DFT results

| Crystal | Symmetry | Case | Theory | Result |
|---|---|---|---|---|
| Li4OBr2 | I4/mmm | - | HSE06 | calculated lowest direct bandgap 6.177 eV |
| In2AlN3 | P63mc | Ge substituting for Al, 1 in 8 | HSE06 | calculated maximum gap around the Fermi energy 1.146 eV; calculated gap between the highest occupied and lowest unoccupied levels 0.000 eV |